{"compound": "Pca2_1 ZrO2 (101) slab in vacuum (6 cation layers)", "system": "polarization along c, per 37 Å² cell: 3 H2O on each side, 1 H⁺ removed from the positive side and added to the negative side", "method": "r2SCAN+rVV10", "remark": "not checked against measurements", "surface stress along the cell's 5.06 Å edge (positive if tensile) [N/m]": 0.71, "surface stress perpendicular to the cell's 5.06 Å edge (positive if tensile) [N/m]": 1.00}